compound  case  method  remark  result
CO adsorbed on Ru(0001) precovered with 11.8 F per nm²  1.02 nm² cell  rev-vdW-DF2  -  nearest-neighbour C_ads–Ru_surf distance 1.97 Å; d(C–O) in the adsorbate 1.14 Å
Ru(acac)2(CO)2 adsorbed on Al-terminated RuAl(100) precovered with 22.3 Ru per nm²  1.61 nm² cell, acac: acetylacetonate  rev-vdW-DF2  the program warned about an electronic state; the search may have missed a lower arrangement of the layer  nearest-neighbour C_ads–Ru_surf distance 2.10 Å; nearest-neighbour O_ads–Ru_surf distance 2.04 Å; longest carbon-carbon bond length in the adsorbate 1.53 Å; d_max(Ru-O) within the adsorbate 2.16 Å; d_max(C-O) within the adsorbate 1.40 Å; d_max(Ru-C) within the adsorbate 1.86 Å